a-SiO2 slab with 4.1 surface OH per nm², reaction O-[C3H9Si]* + InMe3 → O-InMe2* + [C3H9Si]Me (InMe3 = trimethylindium) at a full inhibitor layer of (dimethylamino)trimethylsilane (bound by SiMe3(NMe2) + H* → SiC3H9* + C2H7N; 2.8 per nm²), lateral cell area 1.45 nm², under 10 Pa of gas by transition-state theory on r2SCAN+rVV10 (remark: not checked against measurements; one patch of a glass that a learned potential made; the slab has a lower form; with estimated vibrations) -> log10 of the net turnover frequency in s⁻¹ at 150 °C, neglecting competing reactions -21.9, log10 of the net turnover frequency in s⁻¹ at 250 °C, neglecting competing reactions -18.3, log10 of the net turnover frequency in s⁻¹ at 350 °C, neglecting competing reactions -15.8
bare ruthenium(0001), reaction HfCp(NMe2)3 → C11H22HfN3* + H* (by C-H scission; HfCp(NMe2)3 = (cyclopentadienyl)tris(dimethylamido)hafnium) at a full inhibitor layer of trimethylamine (bound by NMe3 → C3H8N* + ½ H2; 3.2 per nm²), lateral cell area 1.57 nm², under 10 Pa of gas by transition-state theory on r2SCAN+rVV10 (remark: not checked against measurements; an unconfirmed saddle; assumes that the H is carried off; the inhibitors move aside, over an unknown barrier; with estimated vibrations) -> log10 of the net turnover frequency in s⁻¹ at 150 °C, neglecting competing reactions -12.1, log10 of the net turnover frequency in s⁻¹ at 250 °C, neglecting competing reactions -11.1, log10 of the net turnover frequency in s⁻¹ at 350 °C, neglecting competing reactions -10.4
a-Si3N4 with 4.3 F/nm² and 4.3 NH/nm², reaction F* + Hf(NMe2)4 → NMe2* + HfF(NMe2)3 (Hf(NMe2)4 = tetrakis(dimethylamido)hafnium), lateral cell area 1.16 nm², under 10 Pa of gas by transition-state theory on rev-vdW-DF2//r2SCAN+rVV10 (remark: this method missed its lab check on sticking probabilities; its edge-sharing tetrahedra may be unusually reactive; one patch of a glass that a learned potential made; the slab has a lower form; with estimated vibrations) -> log10 of the net turnover frequency in s⁻¹ at 150 °C, neglecting competing reactions -4.9, log10 of the net turnover frequency in s⁻¹ at 250 °C, neglecting competing reactions -5.0, log10 of the net turnover frequency in s⁻¹ at 350 °C, neglecting competing reactions -5.0, log10 of the net turnover frequency in s⁻¹ at 450 °C, neglecting competing reactions -5.1
bare W(110), reaction acetone → C3H5O* + H* (by C-H scission), 1.13 nm² cell, gas at 10 Pa by transition-state theory on r2SCAN+rVV10 (remark: this method missed its lab check on sticking probabilities; the adsorbed molecule has a nearly broken bond) -> log10 of the net turnover frequency in s⁻¹ at 150 °C, neglecting competing reactions 4.5, log10 of the net turnover frequency in s⁻¹ at 250 °C, neglecting competing reactions 4.5, log10 of the net turnover frequency in s⁻¹ at 350 °C, neglecting competing reactions 4.4, log10 of the net turnover frequency in s⁻¹ at 450 °C, neglecting competing reactions 4.4